Calculated properties

Formula, Symmetry, Theory, Elastic constant (C16) [GPa]
AgZnPO4, I-4, r2SCAN meta-GGA, 0.1